Simulation summary

## diaspore (aluminum oxyhydroxide) in No. 62
r2SCAN meta-GGA results
ΔE_hull: 0.0 meV per atom
E_coh per atom: 5.40 eV per atom
density ρ: 3.38 g/cm^3
measured: density = 3.38 g/cm³ (diaspore, X-ray density)

## TiV₅Ir₂ in No. 115
r2SCAN meta-GGA results
B_0: 242 GPa

## BaZnWF₇ in No. 14
r2SCAN+U results
formation energy per atom: -3.1 eV per atom

## Nb₂V₄W₃ in No. 164
r2SCAN meta-GGA results
mean net atomic charge of Nb from Bader analysis: 0.35 e
mean net atomic charge of V from Bader analysis: 0.56 e
mean net atomic charge of W from Bader analysis: -0.97 e